- cubic CaCl$_2$ (Fm$\bar{3}$m, cubic): GGA-PBE shear modulus (Hill average) 12.57 GPa, Young's modulus (Hill average) 34.05 GPa, elastic constant C11 86.80 GPa, elastic constant C12 15.11 GPa, elastic constant C44 5.09 GPa
- tetragonal Ga$_3$P$_2$Sb (I$\bar{4}$m2, tetragonal): GGA-PBEsol shear modulus (Hill average) 42.60 GPa, Young's modulus (Hill average) 106.5 GPa, elastic constant C11 137.7 GPa, elastic constant C12 24.93 GPa, elastic constant C13 50.44 GPa
- 3R-AlAgO$_2$: PBEsol+D3 shear modulus (Hill average) 46.40 GPa, Young's modulus (Hill average) 127.7 GPa, elastic constant C11 314.0 GPa, elastic constant C12 79.88 GPa, elastic constant C13 67.34 GPa
- orthorhombic Ni$_2$Pt$_3$RhFe$_2$ (Cmmm, orthorhombic): SevenNet-0 (machine-learned potential) shear modulus (Hill average) 72.91 GPa, Young's modulus (Hill average) 192.2 GPa, Poisson's ratio (Hill average) 0.318, longitudinal speed of sound in a polycrystal 4.366 km/s, transverse speed of sound in a polycrystal 2.255 km/s, elastic Debye temperature 317.4 K
- In3Na5O4 (I4/mmm): SevenNet-0 (machine-learned potential) shear modulus (Hill average) 19.25 GPa, Young's modulus (Hill average) 48.14 GPa
- tetragonal Cu$_2$NiIr (P4mm, tetragonal): SevenNet-l3i5 (machine-learned potential) shear modulus (Hill average) 56.72 GPa, Young's modulus (Hill average) 150.9 GPa, elastic constant C11 260.6 GPa, elastic constant C12 85.44 GPa, elastic constant C13 126.4 GPa, elastic constant C33 159.9 GPa
- LaRu3Sn2 (P6/mmm): PET-OMat-S (machine-learned potential) shear modulus (Hill average) 54.59 GPa, Young's modulus (Hill average) 144.0 GPa, elastic constant C11 175.6 GPa, elastic constant C12 97.44 GPa, elastic constant C13 102.2 GPa, elastic constant C33 260.6 GPa
- TiBiO3 (R-3): SevenNet-0+D3(BJ) (machine-learned potential) (remark: doubtful: it relaxed to a cell whose proportions differ from the given one's by over 8%) shear modulus (Hill average) 16.84 GPa, Young's modulus (Hill average) 45.15 GPa, elastic constant C11 144.6 GPa, elastic constant C12 86.89 GPa, elastic constant C13 13.41 GPa, elastic constant C33 37.20 GPa
- orthorhombic Zr$_2$CaSrO$_6$ (Imm2, orthorhombic): rigid-ion Morse (force field) shear modulus (Hill average) 89.05 GPa, Young's modulus (Hill average) 228.3 GPa, energy relative to the P4/mmm structure -61.74 meV/atom, Poisson's ratio (Hill average) 0.282, longitudinal speed of sound in a polycrystal 7.695 km/s, transverse speed of sound in a polycrystal 4.242 km/s
- monoclinic Ni$_8$CoFe$_2$Mn (C2/m, monoclinic): MEAM (force field) shear modulus (Hill average) 83.56 GPa, Young's modulus (Hill average) 217.9 GPa
- AlZrN2 (P-3m1): PET-OMat-S (machine-learned potential) shear modulus (Hill average) 145.4 GPa, Young's modulus (Hill average) 358.2 GPa, elastic constant C11 451.3 GPa, elastic constant C12 98.65 GPa, elastic constant C13 63.83 GPa, elastic constant C33 665.0 GPa
- Si5C4Ge (I-4): PET-OMAD-S+D3(BJ) (machine-learned potential) shear modulus (Hill average) 102.8 GPa, Young's modulus (Hill average) 259.5 GPa, elastic constant C11 302.4 GPa, elastic constant C12 118.1 GPa, elastic constant C13 132.7 GPa, elastic constant C33 265.6 GPa
- monoclinic Zr$_3$Hf$_2$Se$_{10}$ (C2/m, monoclinic): SevenNet-l3i5 (machine-learned potential) (remark: doubtful: it relaxed to a cell whose proportions differ from the given one's by over 8%) shear modulus (Hill average) 30.76 GPa, Young's modulus (Hill average) 82.16 GPa, Poisson's ratio (Hill average) 0.336, longitudinal speed of sound in a polycrystal 4.273 km/s, transverse speed of sound in a polycrystal 2.125 km/s, elastic Debye temperature 249.3 K
- cubic Ga$_4$N$_3$P (P$\bar{4}$3m, cubic), in the Al$_4$N$_3$P lattice: GGA-PBEsol shear modulus (Hill average) 80.52 GPa, Young's modulus (Hill average) 211.1 GPa, elastic constant C11 253.0 GPa, elastic constant C12 152.6 GPa, elastic constant C44 110.5 GPa, Poisson's ratio (Hill average) 0.311
- rhombohedral PtCo$_3$Si$_4$ (R3, rhombohedral): MACE-MPA-0 (machine-learned potential) shear modulus (Hill average) 78.90 GPa, Young's modulus (Hill average) 212.3 GPa, elastic constant C11 337.7 GPa, elastic constant C12 174.7 GPa, elastic constant C13 166.7 GPa, elastic constant C33 368.5 GPa
- trigonal GaIn$_5$N$_6$ (P31m, trigonal): GFN1-xTB (tight binding) shear modulus (Hill average) 31.82 GPa, Young's modulus (Hill average) 84.30 GPa, elastic constant C11 126.0 GPa, elastic constant C12 58.56 GPa, elastic constant C13 52.43 GPa, elastic constant C33 142.7 GPa
- orthorhombic Al$_3$BP$_2$As$_2$ (Pmm2, orthorhombic): MACE-MPA-0 (machine-learned potential) shear modulus (Hill average) 39.77 GPa, Young's modulus (Hill average) 104.3 GPa, Poisson's ratio (Hill average) 0.311, Vickers hardness (empirical estimate) 6.005 GPa, longitudinal speed of sound in a polycrystal 6.726 km/s, transverse speed of sound in a polycrystal 3.524 km/s
- monoclinic PbTlMg$_{10}$ (C2, monoclinic): PET-MAD-S 1.6 (machine-learned potential) shear modulus (Hill average) 17.27 GPa, Young's modulus (Hill average) 45.32 GPa, Poisson's ratio (Hill average) 0.312, longitudinal speed of sound in a polycrystal 4.020 km/s, transverse speed of sound in a polycrystal 2.103 km/s, elastic Debye temperature 245.6 K
- trigonal ZnMn$_2$Te$_3$ (P$\bar{3}$m1, trigonal): MACE-MPA-0 (machine-learned potential) shear modulus (Hill average) 24.16 GPa, Young's modulus (Hill average) 61.98 GPa, elastic constant C11 79.26 GPa, elastic constant C12 28.49 GPa, elastic constant C13 33.91 GPa, elastic constant C33 76.18 GPa
- monoclinic Mn$_3$FeTe$_4$ (C2/m, monoclinic): MACE-MPA-0 (machine-learned potential) shear modulus (Hill average) 20.88 GPa, Young's modulus (Hill average) 52.52 GPa
- hexagonal ScInSe$_3$ (P6$_3$/mmc, hexagonal): LDA shear modulus (Hill average) 15.30 GPa, Young's modulus (Hill average) 42.62 GPa, elastic constant C11 89.34 GPa, elastic constant C12 79.59 GPa, elastic constant C13 32.24 GPa, elastic constant C33 127.5 GPa
- cubic IrSi (P2$_1$3, cubic): PET-OMat-S (machine-learned potential) shear modulus (Hill average) 82.56 GPa, Young's modulus (Hill average) 221.9 GPa, elastic constant C11 339.4 GPa, elastic constant C12 185.5 GPa, elastic constant C44 86.50 GPa
- rhombohedral VMoC$_2$ (R$\bar{3}$m, rhombohedral): PET-OMat-S (machine-learned potential) shear modulus (Hill average) 183.6 GPa, Young's modulus (Hill average) 454.1 GPa, elastic constant C11 521.2 GPa, elastic constant C12 152.4 GPa, elastic constant C13 185.0 GPa, elastic constant C33 502.4 GPa
- tetragonal PdPtFe$_3$ (P4mm, tetragonal): MACE-MPA-0 (machine-learned potential) shear modulus (Hill average) 68.72 GPa, Young's modulus (Hill average) 182.1 GPa, elastic constant C11 289.0 GPa, elastic constant C12 86.31 GPa, elastic constant C13 153.9 GPa, elastic constant C33 199.7 GPa